Q: What does r²SCAN+rVV10 give for a gain peak (mostly the symmetric C-H stretch of CH2 bonded to C and Zn) in the infrared difference spectrum (after less before, reacting groups only, field normal to the surface, 20 cm-1 line width) of the step ZnEt2 → ZnEt* + Et* on adsorbate-free Ru(0001) (simulation cell of 1.0 nm²) (remark: not checked against measurements; the product may have lower forms)?
A: The IR intensity increase ΔI per cell, as one line of the same peak height is 8.9 km/mol.

Q: What does r²SCAN+rVV10 give for a gain peak (mostly the Ge-H stretch of GeH bonded to three Si) in the infrared difference spectrum (after less before, reacting groups only, field normal to the surface, 20 cm-1 line width) of the step H2O(g) → OH* + H* (at the two atoms of one dimer (bare Si and bare Ge)) on Si (001) (2×1 phase, H-capped elsewhere) (simulation cell of 2.4 nm²) (remark: not checked against measurements; the product may have lower forms)?
A: The IR intensity increase ΔI per cell, as one line of the same peak height is 25 km/mol.

Q: What does r²SCAN+rVV10 give for a gain peak (mostly the antisymmetric deformation of CH3 bonded to Si) in the infrared difference spectrum (after less before, reacting groups only, field normal to the surface, 20 cm-1 line width) of the step O-H* + SiMe3(NMe2) → O-SiMe3* + HNMe2 on amorphous HfO2 with a surface OH density of 6.7 nm⁻² (simulation cell of 1.2 nm²) (remark: not checked against measurements; one small patch, and a learned potential made the glass; the product may have lower forms)?
A: The IR intensity increase ΔI per cell, as one line of the same peak height is 1.7 km/mol.